Simulation summary

compound & system & functional & remark & log10 of the uptake rate on TiN(100) over that on SiO2 (250 °C) & log10 of the uptake rate on TiN(100) over that on SiO2 (350 °C) \\
\hline
bare TiN(100) versus amorphous SiO2 with 4.1 OH per nm² & initial uptake of (2,4-dimethylpentadienyl)(ethylcyclopentadienyl)ruthenium after the inhibitor ethanol (100 Pa; a full layer wherever it stays), precursor at 10 Pa & transition-state theory on rev-vdW-DF2//r2SCAN+rVV10 (no better than guessing on published processes) & this method missed its lab check on sticking probabilities; first steps on ideal surfaces, not a film's selectivity; one patch of a glass that a learned potential made; the slab has a lower form; this approach missed its lab check on selectivity; uptake on SiO2 is rough; uptake on TiN(100) is rough & -57.2 & -49.0 \\